compound; space group; system; theory; remark; result
Ir; Fm-3m; randomly distributed substitutional W on Ir sites, N_defects/N_sites = 12.0/100; DFT-PBEsol; -; DOS at EF 0.81 states/(eV atom)
Mo; Im-3m; randomly distributed substitutional Sn on Mo sites, N_defects/N_sites = 6.0/100; LDA on PBEsol geometries; -; DOS at EF 0.57 states/(eV atom)
intermetallic Al3Zr; I4/mmm; carbon atoms inserted at random interstitial positions, D023 phase, concentration of 5.8 per 100 lattice sites; DFT-PBEsol; -; DOS at EF 0.37 states/(eV atom)
Ru30W45C25 (amorphous); -; generated by melt quenching; LDA on PBEsol geometries; a learned potential made the glass; density of states at the Fermi energy N(EF) 0.60 states/(eV atom)
Ru; P6_3/mmc; randomly distributed substitutional W on Ru sites, N_defects/N_sites = 12.0/100; DFT-PBEsol; -; DOS at EF 0.77 states/(eV atom)
TiSi2; Fddd; randomly placed Nb atoms on Ti sites, 2.9 per 100 lattice sites, or 9% of the Ti sites; LDA on PBEsol geometries; -; DOS at EF 0.35 states/(eV atom)
amorphous Ru60Al15C25; -; melt-quenched; DFT-PBEsol; "some light atoms bonded to each other; not fully relaxed; a learned potential made the glass"; density of states at the Fermi energy N(EF) 0.70 states/(eV atom)
W; Im-3m; randomly distributed substitutional Ge on W sites, N_defects/N_sites = 3.0/100; r2SCAN on PBEsol geometries; -; DOS at EF 0.38 states/(eV atom)